Computed values

According to TM, a neutral Sn antisite on the Mg site (next to 7 Mg and 5 Sn) in Sn3Mg4 (Immm) (Mg-rich environment, 35 atoms per supercell) (remark: doubtful: it includes the strain energy of another functional's geometry) has a formation energy E_f of 0.47 eV.
At the DFT-HSE06 level, a (010)-oriented Y6As5Bi surface (C2/m) (t_film = 18.6 Å) shows a calculated bandgap energy of 0.00 eV.